Computed values

PBEsol on HSE06 geometries predicts that a defect pair of Ta substituting for Hf and Ba substituting for Hf in monoclinic hafnium oxide (charge -2, spin 1/2, about C1 symmetry, nucleus: Hf with 7 O at 2.04 to 2.24 Å, 4.02 Å from the atom with the most spin) (remark: hardly checked against measurements for such a metal; the isotropic part lacks core polarization) has an A_iso(¹⁷⁷Hf) of 6.58 MHz and a dipolar ¹⁷⁷Hf hyperfine coupling constant T (A∥ = a_iso + 2T) of 0.50 MHz.